DFT results

## Si: silicon with 3 B added and 4 Si removed, in charge state −1, structure a0a5e8
r2SCAN results
net change in energy since the start: -0.45 eV